Crystal  Space group  Theory  Remark  Total magnetic moment per atom [μB/atom]
orthorhombic ZnGe2(NH3)2(CH3)2S4  #24  DFT-HSE06  -  0.0
CaAs2Se4  P41212  DFT-r2SCAN  -  0.0
Ag3Ga2P3  P1  r²SCAN+rVV10  -  0.0
Ruddlesden-Popper Sr3Mo2O7  I4/mmm  r²SCAN+rVV10  -  0.0
orthorhombic La3Nb2Ge2  #65  DFT-r2SCAN  the magnetic order is undecided  0.0
tetragonal CrTiMoO6  #102  r²SCAN+U  -  0.4
monoclinic Nb4Si  #11  DFT-r2SCAN  -  0.0
triclinic YAuRu2O6  #2  DFT-r2SCAN  the magnetic order is undecided  0.0
rhombohedral Y2Co3Al  #166  DFT-r2SCAN  -  0.7
MgNi4Zn3  I4/mmm  DFT-r2SCAN  -  0.0
monoclinic Cu4TaO4  #3  DFT-r2SCAN  -  0.0
triclinic ordered Sn0.5Ge0.25Si0.25  #2  DFT-r2SCAN  -  0.0
rhombohedral BaCu4N2  #166  DFT-r2SCAN  -  0.0
tetragonal Ca2SmMgN3  #123  DFT-r2SCAN  4f moments left out  0.0
ZnBe4Te5  C2  r²SCAN+rVV10  -  0.0
Ca2Mg3CdNiS7  R-3m  DFT-r2SCAN  -  0.0